Simulation summary

[rev-vdW-DF2] Co(CH3NC(CH2)NCH3)* on Si-terminated CoSi2(111): d_Co–N of the adsorbed species = 2.16 Å